Calculated properties

| Compound | System | Theory | Remark | Result |
|---|---|---|---|---|
| AlN(0001) covered by 3/4 ML OH + 1/4 ML H₂O at Al atop sites | band of the O-H stretch of weakly hydrogen-bonded OH bonded to Al (the higher in wavenumber of 2 such; one mode per cell), 1.0 nm² cell | r2SCAN+rVV10 | not checked against measurements; the slab has an unscreened polarization field; noisy force constants | infrared band strength per cell for out-of-plane polarisation 5.1 km/mol |
| clean, 2×1-reconstructed (001) face of silicon | band of the antisymmetric Ge-Si stretch of SiH2 bonded to two Ge (one mode per cell) at the reacting site after the step SiH2(g) → SiH2* (at the two atoms of one dimer (bare Ge and bare Ge)), 2.4 nm² cell | DFT-PBEsol | not checked against measurements; the product may have lower forms; less sure, as it couples to atoms that were held; rough, from few k-points | integrated IR absorption intensity per cell, summed over both in-plane polarisations 0.1 km/mol |
| low-cristobalite SiO₂(101) (single-silanol coverage: 4.9 nm⁻²) | band of the O-H stretch of weakly hydrogen-bonded OH bonded to Si (2 modes per cell) at the reacting site before the step O-H* + SiPh(OMe)3 → O-SiPh(OMe)2* + MeOH, 1.6 nm² cell | r2SCAN+rVV10 | not checked against measurements | infrared band strength per cell for out-of-plane polarisation 36 km/mol |
| NH₂/NH-terminated β-Si₃N₄(0001) (6.0 NH₂ nm⁻², 6.0 NH nm⁻²) | band of the rock of NH2 bonded to Hf and Si (mixed with the twist of NH2 bonded to Hf and Si; one mode per cell) at the reacting site before the step N-HfCl3* + NH3 → N-HfCl2(NH2)* + HCl (earlier: HfCl4 binds at N-H and loses Cl as HCl), 1.5 nm² cell | r2SCAN+rVV10 | not checked against measurements; less sure, as it couples to atoms that were held | infrared band strength per cell for out-of-plane polarisation 0.5 km/mol |
| hydroxylated α-Al2O3(0001), with 15.3 bridging OH per nm² | band of the bend of OH bonded to two Al (the 3rd highest in wavenumber of 4 such; 2 modes per cell) at the reacting site after the step O-H* + MoOCl4 → O-MoOCl3* + HCl, 1.4 nm² cell | rev-vdW-DF2 | not checked against measurements; the product may have lower forms; less sure, as it couples to atoms that were held | infrared band strength per cell for out-of-plane polarisation 36 km/mol |
| otherwise H-passivated (112̄0) surface of 4H-SiC | band of the umbrella of SiH3 bonded to C (mixed with the bend of SiH bonded to three C; one mode per cell) at the reacting site after the step SiH4(g) → SiH3* + H* (at two bonded surface atoms (bare Si and bare C)), 1.1 nm² cell | rev-vdW-DF2 | not checked against measurements; the product may have lower forms | infrared band strength per cell for out-of-plane polarisation 37 km/mol |
| pristine Ru(0001) | band of the antisymmetric deformation of CH3 bonded to O (2 modes per cell) at the reacting site before the step OMe* + H* → MeOH (earlier: MeOH dissociates at a bond to H), 1.0 nm² cell | r2SCAN+rVV10 | not checked against measurements | infrared band strength per cell for out-of-plane polarisation 0.3 km/mol |
| H₂S/zb-ZnS(110) (one molecule per top-layer Zn, 1/3 dissociated into SH and H) | band of the S-H stretch of SH2 bonded to Zn (the 6th highest in wavenumber of 6 such; one mode per cell), 1.2 nm² cell | DFT-PBEsol | not checked against measurements | infrared band strength per cell for out-of-plane polarisation 0.6 km/mol |